Computed values

r²SCAN predicts that TiCuAu in #107 has a formation enthalpy of -0.32 eV atom⁻¹.
r2SCAN+D3(BJ)-ATM predicts that Rb2NaAgTiSe4 in #21 has a formation enthalpy of -1.24 eV atom⁻¹.